First-principles data

r2SCAN meta-GGA run on NiSi2 [Fm-3m], fluorite-type structure, in tension along [110], other stresses relaxed finished: length of the most stretched Ni–Si bond at 12.5% tensile strain = 2.461 Å, length of the most stretched Ni–Si bond at 15% tensile strain = 2.497 Å